First-principles data

r2SCAN gives the (011) surface of Lu2Ir5B4 (Fmmm) a surface formation energy of 2.16 J m⁻².
r2SCAN predicts that the tetragonal Y4UPd15(112) surface (P4/mmm) has a surface formation energy of 1.68 J m⁻².
r2SCAN gives the rhombohedral CoNiSi4(11-20) surface (R-3m) (without spin polarization) a surface formation energy of 1.74 J m⁻².
r2SCAN gives the orthorhombic YCu6In6(011) surface (Immm) a surface formation energy of 1.04 J m⁻².
r2SCAN+rVV10 predicts that the hexagonal YRh2(20-21) surface (P63/mmc) has a surface formation energy of 2.19 J m⁻².
r2SCAN gives the rhombohedral Hf4N3(01-15) surface (R-3m) a surface formation energy of 1.85 J m⁻².
r2SCAN+rVV10 predicts that the tetragonal PdSe(210) surface (P42/m) has a surface formation energy of 0.99 J m⁻².
r2SCAN+rVV10 gives the monoclinic CaGa(HPO4)(PO4)·2H2O(10-2) surface (P21) (remark: perhaps lowered by a distortion) a surface formation energy of 0.60 J m⁻².
r2SCAN+rVV10 gives the TiO2-II(010) surface (Pbcn) a surface formation energy of 1.33 J m⁻². Measurements on TiO2 (rutile, P42/mnm) find a mean surface energy of 2.2 J/m² (anhydrous surface).
r2SCAN predicts that the (110) surface of Pr3Si2 (P4/mbm) has a surface formation energy of 1.06 J m⁻².
r2SCAN gives the rhombohedral Rh4GaGe3(21-31) surface (R3) a surface formation energy of 1.43 J m⁻².
r2SCAN predicts that the rhombohedral Zr2NiAl3(01-15) surface (R-3m) has a surface formation energy of 2.02 J m⁻².
r2SCAN gives the (103) surface of Li2PrGe2 (I4/mmm) a surface formation energy of 1.02 J m⁻².
r2SCAN gives the (112) surface of alpha-WB (I41/amd) a surface formation energy of 2.43 J m⁻².
r2SCAN predicts that the tetragonal Pt3Sb(211) surface (I4/mmm) (remark: perhaps lowered by a distortion) has a surface formation energy of 0.67 J m⁻².
r2SCAN+rVV10 gives the monoclinic NiRhSb6(10-1) surface (C2/m) (without spin polarization) a surface formation energy of 0.83 J m⁻².
r2SCAN predicts that the (100) surface of Rh3Sn4 (Pnma) has a surface formation energy of 0.81 J m⁻².
r2SCAN predicts that the triclinic Li5Nb6O18(1-10) surface (P1) (remark: may be polar) has a surface formation energy of 0.92 J m⁻².
PBEsol predicts that the rhombohedral Zr3N2(11-23) surface (R-3c) has a surface formation energy of 2.12 J m⁻².
r2SCAN predicts that the monoclinic Hf2ZrC2(001) surface (C2/m) has a surface formation energy of 2.53 J m⁻².
r2SCAN predicts that the cubic Ti3Zn2O(221) surface (P4132) has a surface formation energy of 1.93 J m⁻².
r2SCAN gives the hexagonal Hf2Ge(11-20) surface (P-62m) a surface formation energy of 2.18 J m⁻².
r2SCAN+rVV10 predicts that the (100) surface of Ba2Ge2Se5 (Pnma) has a surface formation energy of 0.40 J m⁻².
r2SCAN gives the tetragonal Ta2Mo(001) surface (I4/mmm) a surface formation energy of 2.90 J m⁻².
r2SCAN+rVV10 gives the (11-23) surface of HgIn4As4Se (R3m) a surface formation energy of 0.68 J m⁻².
PBEsol predicts that the hexagonal Hf2CAs(20-21) surface (P63/mmc) has a surface formation energy of 1.91 J m⁻².
r2SCAN gives the monoclinic InV2O6(201) surface (C2/m) a surface formation energy of 0.79 J m⁻².
r2SCAN gives the (01-15) surface of Ce2Co15Ga2 (R-3m) a surface formation energy of 1.98 J m⁻².
r2SCAN gives the tetragonal NdCoGaH(103) surface (P4/nmm) a surface formation energy of 1.24 J m⁻².
r2SCAN gives the triclinic NiTi7(CO3)16(100) surface (P-1) (without spin polarization) (remark: perhaps lowered by a distortion) a surface formation energy of 0.67 J m⁻².
r2SCAN+rVV10 gives the stannite Ag2CdSnS4(001) surface (remark: may be polar) a surface formation energy of 1.19 J m⁻².
r2SCAN gives the orthorhombic Y5Si3N9(111) surface (Cmce) (remark: perhaps lowered by a distortion) a surface formation energy of 1.98 J m⁻².